Simulation summary

SnSi₂Ge₃ [I-4m2] by GLLB-SC (remark: doubtful) => CBM effective mass 0.22 mₑ
Cd₄S₃O [P-43m] by PBE+D3(BJ) => CBM effective mass 0.08 mₑ
Y₃LuO₆ [Cm] by GGA-PBEsol => CBM effective mass 0.79 mₑ
Na3AsS4 [P-421c] by PBE+D3 => CBM effective mass 0.58 mₑ